Computed values

| Crystal | Space group | System | Functional | Result | experiment |
|---|---|---|---|---|---|
| tetragonal Ti5Se4 | I4/m, #87 | - | DFT (PBEsol) | volume per atom 17.5 Å3/atom | - |
| stannite-type Cu2HgGeS4 | - | - | HSE12+SOC | computed band gap 1.61 eV | Cu2HgGeS4 (high-temperature orthorhombic, Pmn21): band gap = 1.6 eV |
| Kr | P63/mmc | at 8 GPa | PET-OMAD-S+D3(BJ) (machine-learned potential) | volume per atom 27.1 Å3/atom | - |
| trigonal WMo2Se4Te2 | P3m1, #156 | - | HSE06+D3 | volume per atom 22.2 Å3/atom | - |
| MoZrTi2O8 | P422 | at 3 GPa | PBEsol+DMFT | computed band gap 0.78 eV | - |
| C3H5NS2 | P-1 | - | r²SCAN+D3(BJ) | conduction-band effective mass 3.29 m_0 | - |
| monoclinic ordered CdS0.2Te0.8 | C2/m, #12 | - | PET-MAD-S 1.6 (machine-learned potential) | volume per atom 26.8 Å3/atom | - |
| monoclinic Y2SnTe4 | Cm, #8 | at 1.5 GPa | hybrid DFT (HSE06) | conduction-band effective mass 0.34 m_0 | - |